- tetragonal calcium zirconium oxide Ca2ZrO3 [P4/mmm]: r2SCAN magnetic moment 0.00 μB per atom
- orthorhombic ordered Ba0.5Sr1.5Si [Pmn21]: r²SCAN+rVV10 magnetic moment 0.00 μB per atom
- B6O [R-3m]: r²SCAN+rVV10 magnetic moment 0.00 μB per atom
- monoclinic gadolinium molybdate: r2SCAN (remark: the magnetic order is undecided) magnetic moment 0.82 μB per atom
- orthorhombic Rh2SbTe6 [Pmn21]: r²SCAN+rVV10 magnetic moment 0.00 μB per atom
- Pd6Te [R-3m]: r2SCAN magnetic moment 0.00 μB per atom
- tetragonal rhodium monoboride [I41md]: r2SCAN magnetic moment 0.00 μB per atom
- tetragonal intermetallic MnFe4Al3 [I4/mmm]: r2SCAN (remark: the magnetic order is undecided) magnetic moment 1.46 μB per atom